DFT results

Q: What does LDA give for CHf<sub>2</sub>S<sub>5</sub>Zr<sub>4</sub> (P3m1)?
A: The density of states within about 0.4 eV of the Fermi energy is 0.529 states/eV per atom.

Task: estimate the r²SCAN result for O<sub>4</sub>TiW (Pmn2<sub>1</sub>) ([010]–[001] shear strain: +2.4%) (remark: doubtful: the average over energy may be far from the value at the Fermi level itself, and can even change the other way).
Answer: density of states within about 0.4 eV of the Fermi energy 0.402 states/eV per atom

Q: What does GGA-PBE give for Al<sub>4</sub>W (Cm) (ε<sub>biax</sub> = +0.5% in the (010) plane) (remark: doubtful)?
A: The density of states within about 0.4 eV of the Fermi energy is 0.285 states/eV per atom.

Task: estimate the LAK result for As<sub>2</sub>Mo (Pa-3).
Answer: density of states within about 0.4 eV of the Fermi energy 0.590 states/eV per atom, electron spin polarization in an energy window around E<sub>F</sub> 45.63 % and maximum local spin moment 2.287 Bohr magnetons

Q: What does PBE+D2 give for SbB2N3 (Cmcm)?
A: The density of states within about 0.4 eV of the Fermi energy is 0.293 states/eV per atom.

Task: estimate the rSCAN result for Li<sub>2</sub>MnO<sub>8</sub>Ta<sub>3</sub> (R3m) (uniaxial strain ε = +2% along [0001]).
Answer: density of states within about 0.4 eV of the Fermi energy 0.271 states/eV per atom, electron spin polarization in an energy window around E<sub>F</sub> 8.11 % and maximum local spin moment 4.333 Bohr magnetons

Q: What does GGA-PBEsol give for Mn<sub>2</sub>NiS<sub>4</sub> (Fd-3m) (at the lattice parameters of NiCo<sub>2</sub>S<sub>4</sub>)?
A: The density of states within about 0.4 eV of the Fermi energy is 0.518 states/eV per atom, the electron spin polarization in an energy window around E<sub>F</sub> is -16.29 % and the maximum local spin moment is 2.127 Bohr magnetons.

Q: What does GGA-PBE give for Sn<sub>2</sub>V (Fddd)?
A: The density of states within about 0.4 eV of the Fermi energy is 0.684 states/eV per atom.

Task: estimate the revTPSS result for SSeZr (P-3m1).
Answer: density of states within about 0.4 eV of the Fermi energy 0.389 states/eV per atom

Task: estimate the GFN1-xTB (tight binding) result for NbWTi2Se8 (P3m1) (at 6 GPa).
Answer: density of states within about 0.4 eV of the Fermi energy 0.829 states/eV per atom

Q: What does GGA-PBE give for Fe<sub>8</sub>Hf<sub>3</sub>W (P3m1)?
A: The density of states within about 0.4 eV of the Fermi energy is 1.140 states/eV per atom, the electron spin polarization in an energy window around E<sub>F</sub> is -4.05 % and the maximum local spin moment is 1.706 Bohr magnetons.

Task: estimate the r²SCAN result for Al<sub>4</sub>C<sub>4</sub>Zr (P-3m1).
Answer: density of states within about 0.4 eV of the Fermi energy 0.106 states/eV per atom